orthorhombic MoPt$_{3}$ intermetallic (Pmmm) | r²SCAN | N(E) within ~0.4 eV of E$_{F}$: 0.738 states/eV per atom
SrCa2LaIr (P4/mmm) | HSE | N(E) within ~0.4 eV of E$_{F}$: 0.604 states/eV per atom
hexagonal hafnium zirconium titanium nitride HfZrTiN$_{3}$ (P$\bar{6}$m2), tantalum incorporated on the hafnium sublattice (site 1 of 2), substituted fraction x = 1/8 | DFT-LDA | N(E) within ~0.4 eV of E$_{F}$: 0.305 states/eV per atom
monoclinic WO$_{2}$Cl$_{2}$ (tungsten dichloride dioxide) (Cc), two-dimensional crystal, 1L | rVV10 | E$_{vac}$ − E$_{VBM}$: 8.12 eV
hexagonal magnesium platinum gallium silicide Mg$_{4}$Pt$_{2}$GaSi (P$\bar{6}$m2), neutral vacant platinum site (next to 3 Ga), 32 atoms/cell | r²SCAN | N(E) within ~0.4 eV of E$_{F}$: 0.200 states/eV per atom
hexagonal cerium palladium antimonide CePdSb (P6$_{3}$/mmc) | PET-OMat-S (machine-learned potential) | arithmetic mean of the Voigt and Reuss shear moduli: 30.40 GPa | Young's modulus E in the Hill approximation: 79.92 GPa | C$_{11}$: 141.4 GPa | C$_{12}$: 81.76 GPa | C$_{13}$: 44.76 GPa | C$_{33}$: 75.17 GPa
tetragonal ordered Sr$_{2.5}$Ca$_{0.5}$Zn$_{2}$(110) surface (P4/mmm), 8.2 Å thick film | DFT-LDA | N(E) within ~0.2 eV of E$_{F}$: 0.822 states/eV per atom
rhombohedral scandium zirconium nitride ScZrN$_{2}$ (R$\bar{3}$m) | r²SCAN | length of lattice vector a: 3.210 angstrom | unit-cell parameter c: 15.75 angstrom
6R-tantalum disulfide (R3m), chromium incorporated on the tantalum sublattice (site 1 of 2), substituted fraction x = 1/8 | r2SCAN+rVV10 (remark: doubtful) | N(E) within ~0.4 eV of E$_{F}$: 0.385 states/eV per atom | total spin magnetic moment of the cell: 4.11 μB
SrGeN2 (P21/c) | HSE | length of lattice vector a: 5.977 angstrom | cell length b: 7.758 angstrom | unit-cell parameter c: 5.619 angstrom
wolframite-type magnesium tungstate, copper incorporated on the magnesium sublattice, substituted fraction x = 1/4 | r²SCAN | length of lattice vector a: 4.675 angstrom | cell length b: 5.715 angstrom | unit-cell parameter c: 4.901 angstrom | average distance from the dopant site to its 6 nearest neighbors: 2.084 angstrom | change in cell volume per atom: -0.183 %
Rb2LiRhBr6 (P-3m1) | PET-MAD-S 1.6 (machine-learned potential) | V/N: 30.0 Å3/atom